DFT results

formula	space group	system	method	result
B2 PdAl	-	Cd$_\text{Al}$ center, 1 in every 16 substituted	r2SCAN+rVV10	electronic DOS in a window of about ±0.4 eV centered on the Fermi energy 0.316 states/eV per atom
CrPt12Pd3	P4/mmm	Fe substituting for Pt (site 2 of 5), 8.33% Fe	hybrid DFT (HSE06)	electronic DOS in a window of about ±0.4 eV centered on the Fermi energy 0.579 states/eV per atom; spin polarization near the Fermi level -6.02 %; total magnetic moment per cell 10.97 μB; maximum local spin moment 3.814 μB